cubic GaAs, Ru dopant on a Ga site (Ru_Ga)
functional: DFT-HSE06
d_min(Ru–As), q = +1: 2.37 Å
off-centre displacement of the Ru atom at charge +1: 0.08 Å
d_min(Ru–As), q = 0: 2.37 Å
off-centre displacement of the Ru atom at charge 0: 0.06 Å
d_min(Ru–As), q = -1: 2.35 Å
off-centre displacement of the Ru atom at charge -1: 0.26 Å